When Be3Te2I2 (P-4m2, tetragonal) is calculated with HSE06 hybrid DFT, the calculated band gap is 2.94 eV.
When ilmenite TiSnO3 is calculated with r²SCAN+rVV10, the ΔEf is -2.60 eV/atom.
We ran r2SCAN meta-GGA on Na2(NO2)(NO3) (C2, monoclinic) and found that its magnetic moment per atom is 0.00 μB/atom.
We ran r2SCAN meta-GGA on Rh3Zn2Ge (P-3m1, trigonal) and found that its crystallographic density Dx is 10.60 g/cm3, its E_hull (compound itself excluded from the hull) is -13 meV/atom, its E_coh is 4.41 eV/atom and its N(EF) is 0.22 per eV per atom.
We ran r2SCAN meta-GGA on CaWO4 (I41/a) and found that its energy gain upon hole self-trapping is 0.46 eV and its single-particle level of the hole polaron measured from the VBM is 1.56 eV.
We ran VASP (PBE) on the NV⁻ center in 3C-SiC with Sn at a back site under (+0.5, +0.5, 0)% strain and found that its D_ZFS is 1469 MHz, its contact hyperfine parameter a for ¹³C on site C1 is 56.9 MHz and its dipolar coupling constant b for ¹³C on site C1 is 21.5 MHz.
We ran r²SCAN+rVV10 on the (001) surface of RbSiHSe (P21/m) and found that its surface energy is 0.18 J/m2.
When RhOF (P21/c) is calculated with r2SCAN meta-GGA, the shear modulus is 60 GPa and the elastic modulus (E) is 161 GPa.